DFT results

Rb2Mn(SO4)F3 (No. 14); r2SCAN+U; occupation n_2p per O atom: 4.9; occupied O 2p band center relative to the valence band maximum: -3.27 eV; occupation n_2p per F atom: 5.7; occupied F 2p band center relative to the valence band maximum: -3.72 eV
AuGe12Si16P3 (No. 1); r²SCAN; occupation n_5d per Au atom: 9.5; occupied Au 5d band center relative to the valence band maximum: -4.99 eV; occupation n_4s per Ge atom: 1.3; occupied Ge 4s band center relative to the valence band maximum: -9.69 eV; occupation n_4p per Ge atom: 2.7; occupied Ge 4p band center relative to the valence band maximum: -4.18 eV
HfPt9Al2 (No. 123); r²SCAN; occupation n_5d per Hf atom: 2.9; EF-referenced center of mass of the occupied Hf 5d partial DOS: -3.87 eV; occupation n_5d per Pt atom: 8.9; EF-referenced center of mass of the occupied Pt 5d partial DOS: -3.63 eV; occupation n_3p per Al atom: 2.1; EF-referenced center of mass of the occupied Al 3p partial DOS: -5.03 eV
PrCuAl (No. 189); r²SCAN; occupation n_5d per Pr atom: 2.4; EF-referenced center of mass of the occupied Pr 5d partial DOS: -2.09 eV; occupation n_3d per Cu atom: 9.7; EF-referenced center of mass of the occupied Cu 3d partial DOS: -3.39 eV; occupation n_3p per Al atom: 2.4; EF-referenced center of mass of the occupied Al 3p partial DOS: -2.29 eV
CrCoIr6 (No. 123); r²SCAN; occupation n_3d per Cr atom: 5.0; EF-referenced center of mass of the occupied Cr 3d partial DOS: -2.46 eV; occupation n_3d per Co atom: 7.6; EF-referenced center of mass of the occupied Co 3d partial DOS: -2.66 eV; occupation n_5d per Ir atom: 7.9; EF-referenced center of mass of the occupied Ir 5d partial DOS: -3.67 eV
AgFeGe2O6 (No. 15); r2SCAN+U; occupation n_4d per Ag atom: 9.9; occupied Ag 4d band center relative to the valence band maximum: -0.98 eV; occupation n_3d per Fe atom: 5.6; occupied Fe 3d band center relative to the valence band maximum: -6.24 eV; occupation n_4s per Ge atom: 0.5; occupied Ge 4s band center relative to the valence band maximum: -8.27 eV
KTlCdBr4 (No. 11); r2SCAN+rVV10; occupation n_3p per K atom: 6.0; occupied K 3p band center relative to the valence band maximum: -12.11 eV; occupation n_6s per Tl atom: 2.0; occupied Tl 6s band center relative to the valence band maximum: -3.20 eV; occupation n_6p per Tl atom: 0.8; occupation n_4d per Cd atom: 10
La2Au4InAl3 (No. 115); r²SCAN; occupation n_5s per In atom: 1.2; EF-referenced center of mass of the occupied In 5s partial DOS: -5.98 eV; occupation n_5p per In atom: 2.3; EF-referenced center of mass of the occupied In 5p partial DOS: -3.07 eV; occupation n_3p per Al atom: 2.3; EF-referenced center of mass of the occupied Al 3p partial DOS: -2.93 eV
Tl3MnO6 (No. 148); r²SCAN; occupation n_6s per Tl atom: 0.9; EF-referenced center of mass of the occupied Tl 6s partial DOS: -6.76 eV; occupation n_6p per Tl atom: 0.7; EF-referenced center of mass of the occupied Tl 6p partial DOS: -4.72 eV; occupation n_3d per Mn atom: 4.9; EF-referenced center of mass of the occupied Mn 3d partial DOS: -4.07 eV
CsZn2PuBr8 (No. 148); r2SCAN+U; occupation n_5p per Cs atom: 6.0; occupied Cs 5p band center relative to the valence band maximum: -6.81 eV; occupation n_3d per Zn atom: 10; occupied Zn 3d band center relative to the valence band maximum: -5.79 eV; occupation n_6d per Pu atom: 1.8; occupation n_5f per Pu atom: 5.2
CaLa2Pt (No. 160); r²SCAN; occupation n_5d per La atom: 2.2; EF-referenced center of mass of the occupied La 5d partial DOS: -1.92 eV; occupation n_4f per La atom: 0.2; EF-referenced center of mass of the occupied La 4f partial DOS: -2.42 eV; occupation n_5d per Pt atom: 8.8; EF-referenced center of mass of the occupied Pt 5d partial DOS: -4.01 eV
TlCu2O2 (No. 74); r2SCAN+U; occupation n_6s per Tl atom: 1.7; occupied Tl 6s band center relative to the valence band maximum: -4.35 eV; occupation n_6p per Tl atom: 0.9; occupied Tl 6p band center relative to the valence band maximum: -3.52 eV; occupation n_3d per Cu atom: 9.4; occupied Cu 3d band center relative to the valence band maximum: -3.35 eV
Sc2ZrP (No. 63); r²SCAN; occupation n_3d per Sc atom: 1.9; EF-referenced center of mass of the occupied Sc 3d partial DOS: -1.44 eV; occupation n_4d per Zr atom: 3.2; EF-referenced center of mass of the occupied Zr 4d partial DOS: -1.34 eV; occupation n_3p per P atom: 4.0; EF-referenced center of mass of the occupied P 3p partial DOS: -3.80 eV
RbCa(NH2)3 (C2/c); r²SCAN; occupation n_4p per Rb atom: 6.0; occupied Rb 4p band center relative to the valence band maximum: -10.73 eV; occupation n_2p per N atom: 4.5; occupied N 2p band center relative to the valence band maximum: -2.76 eV; occupation n_1s per H atom: 0.4; occupied H 1s band center relative to the valence band maximum: -5.89 eV
CaBPO5 (P3121); r²SCAN; occupation n_2p per B atom: 1.1; occupied B 2p band center relative to the valence band maximum: -6.66 eV; occupation n_3p per P atom: 1.1; occupied P 3p band center relative to the valence band maximum: -5.79 eV; occupation n_2p per O atom: 5.0; occupied O 2p band center relative to the valence band maximum: -3.56 eV
Cu2HgSnSe3S (No. 8); r²SCAN; occupation n_5p per Sn atom: 2.0; occupation n_4p per Se atom: 4.7; EF-referenced center of mass of the occupied Se 4p partial DOS: -3.63 eV; occupation n_3p per S atom: 4.8; EF-referenced center of mass of the occupied S 3p partial DOS: -4.13 eV
TlLaSn2Cl8 (No. 2); r2SCAN+rVV10; occupation n_5s per Sn atom: 1.9; occupied Sn 5s band center relative to the valence band maximum: -4.21 eV; occupation n_5p per Sn atom: 1.4; occupation n_3p per Cl atom: 5.4; occupied Cl 3p band center relative to the valence band maximum: -2.20 eV
RbSnF3 (No. 14); r²SCAN; occupation n_2p per F atom: 5.7; occupied F 2p band center relative to the valence band maximum: -3.65 eV
BiP4O12 (C2/c); r²SCAN; occupation n_6s per Bi atom: 1.7; occupied Bi 6s band center relative to the valence band maximum: -7.80 eV; occupation n_6p per Bi atom: 1.1; occupied Bi 6p band center relative to the valence band maximum: -5.29 eV; occupation n_3p per P atom: 1.1; occupied P 3p band center relative to the valence band maximum: -5.91 eV
Hg3(PO4)Cl (No. 198); r²SCAN; occupation n_5d per Hg atom: 9.9; occupied Hg 5d band center relative to the valence band maximum: -5.27 eV; occupation n_3p per P atom: 1.0; occupied P 3p band center relative to the valence band maximum: -4.99 eV; occupation n_2p per O atom: 5.1; occupied O 2p band center relative to the valence band maximum: -2.95 eV
Bi2O2ICl (No. 99); r2SCAN+rVV10; occupation n_6s per Bi atom: 1.8; occupied Bi 6s band center relative to the valence band maximum: -9.14 eV; occupation n_6p per Bi atom: 1.4; occupied Bi 6p band center relative to the valence band maximum: -4.08 eV; occupation n_2p per O atom: 5.0; occupied O 2p band center relative to the valence band maximum: -3.46 eV
PtAuGa (No. 44); r²SCAN; occupation n_4p per Ga atom: 2.2; EF-referenced center of mass of the occupied Ga 4p partial DOS: -4.17 eV
Cu3CrO6 (No. 146); r2SCAN+U; occupation n_3d per Cu atom: 9.1; occupied Cu 3d band center relative to the valence band maximum: -3.86 eV; occupation n_3d per Cr atom: 3.9; occupied Cr 3d band center relative to the valence band maximum: -3.70 eV; occupation n_2p per O atom: 4.9; occupied O 2p band center relative to the valence band maximum: -3.49 eV
La2Cu5Ga3 (No. 72); r²SCAN; occupation n_5d per La atom: 2.2; EF-referenced center of mass of the occupied La 5d partial DOS: -2.36 eV; occupation n_4f per La atom: 0.2; EF-referenced center of mass of the occupied La 4f partial DOS: -1.80 eV; occupation n_3d per Cu atom: 9.7; EF-referenced center of mass of the occupied Cu 3d partial DOS: -3.15 eV